First-principles data

Within ωB97X-D3(BJ), the reactant complex of the gas-phase ligand exchange SiH(CH3)2(N(CH3)2) + BH3 → SiH2(CH3)(N(CH3)2) + BH2CH3 (total electron spin 0) is found to have a separation of the boron and carbon atoms between which the reaction forms a bond of 3.30 Å and a Mayer bond order for the boron–carbon bond established in the course of the reaction of 0.00.